Computed values

DFT-r2SCAN run on Cu2 O7 S2 (C2/c) finished: electron mass parallel to the c-axis = 0.60 m0, m_e*[010] = 0.84 m0, electron effective mass m* parallel to the reciprocal axis a* = 0.90 m0
DFT-r2SCAN run on ordered Na0.25Li0.75NH2 (I-4) finished: effective mass of electrons in the (001) plane = 0.59 m0, electron mass parallel to the c-axis = 0.51 m0